{"compound": "zirconium diffusion in the Cu lattice", "method": "RPBE", "remark": "the same calculation in r2SCAN missed its lab check", "Em of the substitutional Zr–Cu vacancy pair [eV]": 0.58}